Simulation summary

formula, space group, case, functional, remark, work function [eV]
Y3Zn2Ga intermetallic, "P4/mmm, No. 123", "(110)-oriented surface, 7.5 Å thick layer", WC, -, 2.97
Ti2NbPd8 intermetallic, "C2/m, No. 12", "(001)-oriented surface, 18.0 Å thick layer", optB88-vdW, -, 4.06
PdAuAgIn intermetallic, "I-4m2, No. 119", "(100)-oriented surface, 4.2 Å thick layer", optPBE-vdW, -, 4.60
VIrCuGa intermetallic, "F-43m, No. 216", "(110)-oriented surface, 6.3 Å thick layer", HSE, -, 4.80
Sr2LaAg6 intermetallic, -, "thin film exposing the (10-10) face, ~14 Å slab cut parallel to the {11-20} planes of the hexagonal parent structure", GGA-PBEsol, -, 3.28
AgAsS, Pnma, "(001) surface, 5.9 Å film", HSE, "doubtful: the k-mesh, or the interpolation on it, may be too coarse", 4.47
Ni2CuAl2, R3m, "(11-20) surface, 9.3 Å film", HSE03, -, 4.36
CaPtAl intermetallic, "Pbcm, No. 57", "(010)-oriented surface, 15.1 Å thick layer", GGA-PBEsol, -, 3.43
Y4Ag2InGa intermetallic, "R-3m, No. 166", "(11-20)-oriented surface, 5.1 Å thick layer", r²SCAN, -, 3.52
yttrium gold silicide (YAuSi), "Pnma, No. 62", "(001)-oriented surface, 15.4 Å thick layer", optB88-vdW, -, 3.42
Mg4RhAu2Ag intermetallic, "R-3m, No. 166", "(11-20)-oriented surface, 11.3 Å thick layer", HSE, -, 4.12
Sr5AgZn4 intermetallic, "P4/mmm, No. 123", "(101)-oriented surface, 14.9 Å thick layer", HISS, -, 3.01